Simulation summary

C2H5 adsorbed on Ru(0001), 1.02 nm² of surface per periodic cell | rev-vdW-DF2 (remark: at best metastable in rev-vdW-DF2; a forced packing, past saturation) | adlayer formation energy per adsorbate at 9.8/nm², with gaseous CH4 and H2 as reference states: 1.87 eV | adlayer formation energy per adsorbate at 10.8/nm², with gaseous CH4 and H2 as reference states: 2.30 eV
BH adsorbed on Pt(111), 1.29 nm² of surface per periodic cell | RPBE//rev-vdW-DF2 | adlayer formation energy per adsorbate at 14.8/nm², with gaseous BH3 and H2 as reference states: -1.29 eV
Al-terminated RuAl(100) with an adlayer of Ru atoms, 1.07 nm² of surface per periodic cell | rev-vdW-DF2 (remark: not checked against measurements; lies above a mixture of thinner and denser layers in rev-vdW-DF2; the program warned about an electronic state) | mean formation energy per adsorbate at 11.2 per nm², against Ru(s): 0.90 eV | mean formation energy per adsorbate at 13.0 per nm², against Ru(s): 0.81 eV
surface-bound CH3O layer on (010)-oriented ScSi with scandium–silicon termination (unit cell with c < a < b), 1.16 nm² of surface per periodic cell | rev-vdW-DF2 (remark: not checked against measurements; the program warned about an electronic state) | average formation energy per adsorbate at a coverage of 4.3 nm⁻², relative to gas-phase CH4, H2O and H2: -0.71 eV | average formation energy per adsorbate at a coverage of 6.0 nm⁻², relative to gas-phase CH4, H2O and H2: -0.64 eV | average formation energy per adsorbate at a coverage of 6.9 nm⁻², relative to gas-phase CH4, H2O and H2: -0.61 eV